PBEsol run on monoclinic NiRuIr₂La₂ in C2/m, no. 12 finished: excess enthalpy over a mechanical mixture of R3̄m La₂Ru₃Ni and R3̄m La₂Ir₃Ni = 4.584 meV atom⁻¹